Computed values

Formula  Symmetry  Case  Method  Remark  Result  experiment
Nb5C2N3  Immm  -2.4% biaxial strain in the (001) plane  PBE  -  theoretical electronic band gap 0.00 eV  -
monoclinic Cs$_{2}$K$_{2}$Mn$_{3}$O$_{6}$  #12  -  PBE+U  -  lattice parameter a 10.81 angstrom; lattice constant b 6.451 angstrom; unit-cell edge length c 8.260 angstrom; cell angle beta (conventional cell) 90.10 deg  -
LiCaAgAl  F-43m  at 2.5 GPa  PET-OMAD-S (machine-learned potential)  without LO-TO splitting  top zone-centre optical mode 330 cm^-1  -
cubic Mn$_{6}$IrCoN$_{2}$  #225  -  SevenNet-l3i5 (machine-learned potential)  -  formation energy per atom -0.10 eV/atom  -
orthorhombic La$_{2}$Ru$_{6}$InSi$_{3}$  #25  +3% [001] uniaxial strain  PBEsol  doubtful  d$_{max}$ from La to its first coordination shell 3.998 angstrom  -
orthorhombic HfWO$_{5}$  #25  +1% (001) biaxial strain  PBEsol  doubtful: the gap is so narrow that the bands may be inverted  average electron effective mass 0.82 m_e  -
hexagonal Cs$_{3}$Cl$_{2}$I  #187  -  MACE-MPA-0 (machine-learned potential)  -  lowest optical-branch frequency at the BZ center (negative for an imaginary mode) 24.19 cm^-1  -
rhombohedral Hf$_{2}$TiNbN$_{4}$  #160  +1% (0001) biaxial strain  PBEsol  -  volume per atom 10.7 Å^3/atom  -
rhombohedral sodium lutetium sulfide  #166  sheared by +1.2% between the [1$\bar{1}$00] and [11$\bar{2}$0] axes  PBE  doubtful  average electron effective mass 0.53 m_e  -
orthorhombic Ag$_{2}$GeS$_{3}$  #36  -  PBEsol  -  formation energy per atom -0.23 eV/atom  formation enthalpy -198 kJ/mol (298 K, EMF)
hexagonal Na$_{6}$NAs  #187  -  PBEsol  -  calculated density 2.260 g/cm³; mean distance to the closest neighbouring atom 2.655 angstrom; lattice parameter a 4.799 angstrom; unit-cell edge length c 8.357 angstrom; average distance from the Na site to its first coordination shell 2.950 angstrom  -
monoclinic Ta$_{3}$NiSi$_{4}$  #6  -  AM05  -  volume per atom 14.3 Å^3/atom  -